formula; space group; system; theory; remark; result; observed
La₂SeF₂Cl₂; R-3m; 2D slab, 1 layer; HISS; -; "calculated minimum direct energy gap 4.161 eV; hole effective mass (harmonic mean over directions) 0.583 m0"; -
CuNbSe₃; R-3; -; r²SCAN; -; volume 20.8 A^3/atom; -
HfP₂S₆; Fdd2; substitutional Sn on the P site, 1 in 8; r²SCAN; -; "lattice parameter a 8.107 Å; b lattice parameter 11.73 Å; c-axis lattice parameter 21.87 Å; mean dopant–neighbour distance over the 4 closest atoms 2.430 Å; ΔV_atom/V_atom 3.990 %"; -
In₂GaP₃; Pmn2₁; neutral P on the In site (site 1 of 2), 24-atom cell; HSE12; doubtful; calculated widest DOS gap near the Fermi level E_F 0.700 eV; -
K₂Li₂SSe; P4mm; substitutional As on the S site, 1 in 4; GGA-PBEsol; -; substitution energy 3.12 eV; -
Hf2Zr7; P-62m; (10-10) surface, 22.4 Å film; SCAN+rVV10; -; DOS near E_F (about ±0.2 eV) 1.226 states/eV per atom; -
TeO₂; Fdd2; -; r²SCAN; -; calculated band gap E_g 3.56 eV; TeO2 (α, P41212): optical gap 3.75 eV
Ca₃Sc₂HfAs₆(010) slab; C2/m; 17.7 Å film; optPBE-vdW; -; DOS near E_F (about ±0.2 eV) 0.256 states/eV per atom; -
CaMg₂Al₂N₄; Cm; neutral vacancy on the Mg sublattice (3-fold site), 27-atom cell; DD-RSH-CAM; -; "calculated electronic gap between occupied and empty levels 1.178 eV; net magnetic moment of the simulation cell (spin only) 2 μB; max. atomic spin moment m_s 0.615 μB"; -
La₂RuNi₃Si₄; P-4m2; neutral vacancy on the Si sublattice (site 1 of 3), 30-atom cell; HSE; -; DOS near E_F (about ±0.4 eV) 0.356 states/eV per atom; -
Fe₂PdPtTe₈; C2/m; -; GGA-PBEsol; -; "DOS near E_F (about ±0.4 eV) 0.709 states/eV per atom; spin polarisation in the vicinity of the Fermi level -31.80 %; max. atomic spin moment m_s 0.744 μB; ΔE_mix vs. P2/m FePdTe₄ and P2/m FePtTe₄ 0.928 meV per atom"; -
Mg₄Rh₂AuCu; R-3m; neutral Rh on the Cu site, 32-atom cell, from the pure elements; HSE; doubtful: it includes the strain energy of another functional's geometry; formation enthalpy -1.61 eV; -
AgAl₃(110) slab; P4/nmm; 6.1 Å film; GGA-PBEsol; -; DOS near E_F (about ±0.2 eV) 0.459 states/eV per atom; -
Sr₃PdGa₃; P-1; neutral H at an interstitial site, 28-atom cell, from the pure elements; PET-OMAD-S (machine-learned potential); -; formation enthalpy -0.50 eV; -
BaMgZnGa₂; I-4m2; -; MACE-MPA-0 (machine-learned potential); -; "C44 31.54 GPa; VRH Poisson's ratio 0.247"; -
Cu₂GeSSe₂(010) slab; Imm2; 11.5 Å film; BLYP; -; WF 4.63 eV; -